Calculated properties

When S-site F (F$_{S}$) in SrS$_{3}$ (strontium sulfide) (Aea2) (Wyckoff position 8b at (0.14, 0.17, 0.64)) is calculated with r2SCAN+rVV10 with HSE06 band edges (remark: further charges may be stable), the number of unpaired spins in charge state 0 is 1 and the number of unpaired spins in charge state -1 is 0.00.

When a N–Ba defect pair (N$_{O}$–Ba$_{Hf}$) in monoclinic HfO$_{2}$ is calculated with hybrid DFT (HSE06) (remark: the host may rearrange around Ba_Hf–N_O(+3)), the (3+/2+) charge transition level above the VBM is 1.26 eV and the (3+/2+) charge transition level below the CBM is 4.43 eV.

We ran r2SCAN with HSE06 band edges on S-site N (N$_{S}$) in olivine-type MgAl$_{2}$S$_{4}$ (Wyckoff position 4c at (0.42, 0.25, 0.29), growth conditions giving the defect its lowest formation energy) (remark: further charges may be stable) and found that its defect formation energy at mid-gap is 1.50 eV.

When C$_{6}$H$_{5}$O$_{7}$PSSn$_{2}$ (P$\bar{1}$) is calculated with r2SCAN+rVV10, the exfoliation energy is 13.2 meV/Å^2, the E$_{exfol}$/atom is 31 meV per atom and the exfoliation energy without layer relaxation is 16.0 meV/Å^2.

When dilute Ge-site B (B$_{Ge}$) in CrGe (chromium germanide) (P2$_{1}$3) is calculated with DFT (r2SCAN), the ΔH$_{soln}$ (at solute saturation) is 2.13 eV and the solute relaxation volume is -11.8 Å³ per solute atom.

When tin dissolved at low concentration in intermetallic Cu$_{3}$Al (Pmmn) is calculated with DFT (r2SCAN) (remark: it replaces Al; with a chemical potential of -0.69 eV for the replaced atom), the dissolution energy from the elemental solute is 0.51 eV.

When the (100) surface of CeRh2P2 (P4/nmm) (ending in CeRh2P2 over CeRh2P2) is calculated with DFT (r2SCAN), the surface energy σ is 1.1 J m-2.

We ran DFT (r2SCAN) on arsenic dissolved at low concentration in MnCoGe (manganese cobalt germanide) (P3m1) (remark: it replaces Ge; with a chemical potential of 0.0 eV for the replaced atom) and found that its dissolution energy from the elemental solute is 0.01 eV.

When the (010) facet of NbVO$_{4}$ (niobium vanadium oxide) (C2/m) (terminated by NbVO$_{4}$ over NbVO$_{4}$) is calculated with r2SCAN+U, the surface energy σ is 1.0 J m-2.

When Ti$_{8}$CN$_{7}$(100) (Fm$\bar{3}$m) (terminated by Ti$_{4}$CN$_{3}$ over Ti$_{4}$N$_{4}$) is calculated with DFT (r2SCAN), the workfunction is 3.0 eV.

When the (100) surface of Al4SnO7 (Pmn21) (ending in SnO over AlO, from the bulk band edges) is calculated with DFT (r2SCAN), the electron affinity χ is 2.2 eV.

When Li on Hg's site in HgCd7Te8 (F-43m) (in the growth that favours it most) is calculated with r2SCAN+rVV10 with HSE06 band edges, the defect formation energy at mid-gap is 0.24 eV.

When θ-CuGa$_{2}$(001) (terminated by Ga over Cu) is calculated with DFT (r2SCAN), the surface energy σ is 1.1 J m-2.

When Al on Si's site in gamma-Y2Si2O7 (P21/c) is calculated with hybrid DFT (HSE06) (remark: further charges may be stable), the (0/−) charge transition level above the VBM is 1.00 eV and the (0/−) charge transition level below the CBM is 5.72 eV.

When the (010) surface of AgGaTeSe (Cc) (ending in GaSe over AgTe, from the bulk band edges) is calculated with hybrid DFT (HSE06), the IP is 5.7 eV.

When LiGaSiO$_{4}$(010) (Pna2$_{1}$) (terminated by Li (out of LiGa) over O, SiO$_{2}$, O, Ga (out of LiGa) and LiGa) is calculated with DFT (r2SCAN), the position of filled surface states above the valence band edge is 1.14 eV, the offset of the empty surface band minimum below the bulk CBM is 0.14 eV and the tensile surface stress τ averaged over in-plane directions is -0.1 N/m.

We ran r2SCAN+rVV10 on Sb$_{3}$AsTe$_{6}$(10$\bar{2}$) (P2$_{1}$/m) (terminated by Te over Te and Te) and found that its tensile surface stress τ averaged over in-plane directions is 0.1 N/m.

We ran DFT (r2SCAN) on a disordered solid solution of AgIn$_{x}$Al$_{1-x}$O$_{2}$ (x = 0.5) (R$\bar{3}$m) and found that its average In–O nearest-neighbor distance is 2.16 Å and its average Al–O nearest-neighbor distance is 1.95 Å.

When a disordered solid solution of Hf$_{x}$Zr$_{1-x}$Se$_{3}$ (x = 0.25) (P2$_{1}$/m) is calculated with r2SCAN+rVV10, the E$_{form}$ is -1.2 eV atom⁻¹.

When As-site Ge (Ge$_{As}$) in α-As$_{2}$Te$_{3}$ (most favourable growth environment for this defect, position 4i, (x, y, z) = (0.29, 0, 0.86)) is calculated with r2SCAN+rVV10 with HSE06 band edges (remark: further charges may be stable), the defect formation energy at mid-gap is 0.19 eV.

We ran hybrid DFT (HSE06) on the (110) surface of Sr3PdIrO6 (C2/c) (ending in O over Sr, from the bulk band edges) and found that its IP is 4.1 eV.

When the (011) facet of SrRh$_{2}$O$_{4}$ (strontium rhodium oxide) (Pmmn) (terminated by a half layer of Rh over 2 O and Sr, from the bulk band edges) is calculated with hybrid DFT (HSE06), the IP is 5.2 eV.

We ran DFT (r2SCAN) on In and Pt on each other's sites in Pt3In7 (Im-3m) (charge: 0) and found that its site-exchange energy for two neighboring atoms is 2.43 eV.

When a Zn–B defect pair (Zn$_{Ga}$–B$_{Ga}$) in zincblende GaAs (F$\bar{4}$3m) is calculated with hybrid DFT (HSE06), the E$_{b}$ (B$_{Ga}^{×}$ + Zn$_{Ga}$′ → (B$_{Ga}$–Zn$_{Ga}$)′, energy released on pairing) is 0.03 eV.